First-principles data

IrSI (space group Pmmn) by r²SCAN+rVV10 -> iridium 5d occupation number per atom 7.7, centroid of the occupied Ir 5d PDOS (E_VBM = 0) -3.49 eV, sulfur 3p occupation number per atom 4.3, centroid of the occupied S 3p PDOS (E_VBM = 0) -5.51 eV, iodine 5p occupation number per atom 5.1, centroid of the occupied I 5p PDOS (E_VBM = 0) -3.44 eV
tetragonal LaRh2GaSb (space group P4/nmm) by r2SCAN -> gallium 4s occupation number per atom 1.1, occupied Ga 4s band centre relative to EF -6.68 eV, gallium 4p occupation number per atom 2.0, occupied Ga 4p band centre relative to EF -2.85 eV, antimony 5s occupation number per atom 1.4, occupied Sb 5s band centre relative to EF -10.32 eV
tetragonal Nb6VNi (space group I4/mmm) by r2SCAN -> niobium 4d occupation number per atom 4.3, occupied Nb 4d band centre relative to EF -1.99 eV, vanadium 3d occupation number per atom 3.9, occupied V 3d band centre relative to EF -1.38 eV, nickel 3d occupation number per atom 8.7, occupied Ni 3d band centre relative to EF -2.30 eV
monoclinic Rh5B2 (space group C2/c) by r2SCAN -> rhodium 4d occupation number per atom 8.1, occupied Rh 4d band centre relative to EF -3.00 eV, boron 2p occupation number per atom 2.4, occupied B 2p band centre relative to EF -4.75 eV
C12H13NOS (space group P21) by r²SCAN+rVV10 -> carbon 2p occupation number per atom 2.8, centroid of the occupied C 2p PDOS (E_VBM = 0) -4.88 eV, hydrogen 1s occupation number per atom 0.7, centroid of the occupied H 1s PDOS (E_VBM = 0) -5.32 eV, oxygen 2p occupation number per atom 4.6, centroid of the occupied O 2p PDOS (E_VBM = 0) -3.78 eV
triclinic Eu4MgTi3O12 (space group P-1) by r2SCAN -> oxygen 2p occupation number per atom 4.9, occupied O 2p band centre relative to EF -4.22 eV
orthorhombic Ca3Ru2Ga9 (space group Immm) by r2SCAN -> ruthenium 4d occupation number per atom 7.6, occupied Ru 4d band centre relative to EF -1.95 eV, gallium 4s occupation number per atom 1.1, occupied Ga 4s band centre relative to EF -6.80 eV, gallium 4p occupation number per atom 2.3, occupied Ga 4p band centre relative to EF -3.23 eV
cubic Ba2SrRuO6 (space group Fm-3m) by r2SCAN -> barium 5p occupation number per atom 5.9, occupied Ba 5p band centre relative to EF -11.86 eV, ruthenium 4d occupation number per atom 5.3, occupied Ru 4d band centre relative to EF -4.89 eV, oxygen 2p occupation number per atom 5.1, occupied O 2p band centre relative to EF -2.42 eV